Task: estimate the DFT-PBE result for Ge$_3$Si$_3$N$_8$ [C2] (-1% biaxial strain in the (010) plane) (remark: doubtful).
Answer: hole mass (harmonic mean over directions) 1.401 m_e